Computed values

At the r2SCAN meta-GGA level, the vacancy–N complex (VO–NO) in baddeleyite-type HfO2 (net charge -1, at the O lattice position having 4 Hf atoms 2.14 to 2.25 Å away) (remark: such values missed their lab check, which had only other elements; the frozen core may make Hf's shifts 10 to 20% too large) shows an initial-state Hf 4f BE shift vs. pristine bulk (one atom at 1.7 Å from the defect center, lower-valued of 2 distinct environments there) of -0.89 eV, an initial-state Hf 4f core-level shift (CLS, binding-energy scale) from pristine bulk for one atom in the shell 1.7 Å from the defect center, higher in value of the shell's 2 site classes of -0.69 eV, a Hf 4f binding-energy shift from the defect-free crystal in the initial-state approximation (average of 2 atoms 2.9 Å from the defect center) of -0.49 eV, an initial-state Hf 4f core-level shift ΔEB with respect to the perfect crystal for the atom at 3.2 Å from the defect centre of -0.35 eV and an initial-state Hf 4f core-level shift ΔEB with respect to the perfect crystal for the atom at 3.3 Å from the defect centre of -0.30 eV.